Calculated properties

Calculations on Bi₂CuRb₅ (space group R3̄m) with r²SCAN yield a cell volume per atom of 42.0 Å³/atom.